crystal  symmetry  case  functional  remark  result
TlCuTiTe3  P21/m  (010) surface, 3.9 Å film  r2SCAN  -  theoretical band gap 1.09 eV
MgScNiCu  F4̄3m  Mg_Cu× defect, 32-atom cell, from the pure elements  HSE06  doubtful: it includes the strain energy of another functional's geometry  formation energy 0.90 eV
MnFeAl₄  P4/mmm  -  r2SCAN  -  density of states within about 0.4 eV of the Fermi level 0.348 states/eV per atom; spin polarisation near the Fermi level -28.76 %; largest spin moment on one atom 2.566 μB
Cd4SeSTe2  Pm  -  LDA  doubtful: it includes the strain energy of another functional's geometry  energy of mixing from Cd2SeTe and Cd2STe in the R3m structure 0.171 meV/atom
Y₆In₂CO  Fm3̄m  Oᵢ× defect, 30-atom cell  HISS  -  density of states within about 0.4 eV of the Fermi level 0.358 states/eV per atom
PdAu₄Ag₄  I4/mmm  -  HSE06  -  density of states within about 0.4 eV of the Fermi level 0.188 states/eV per atom
YPd3Au4  I4/mmm  (100) surface, 6.1 Å film  r2SCAN  -  surface energy 1.23 J/m²
CdHg₂ZnTe₄  P4̄2m  Ag_Zn defect, 1 in 4  PBEsol  -  substitution energy 0.94 eV